DFT results

With r2SCAN with semicore states, we obtain for an O atom (bonded to 2 Ga and 1 Zn at 1.83 to 1.92 Å) in a-InGaZnO4 obtained at a quenching rate of 270 K ps⁻¹ (defect-free, quenched sample 3) (remark: such values missed their lab check; a learned potential made the glass) a quadrupole coupling C_Q of ¹⁷O of 5.61 MHz.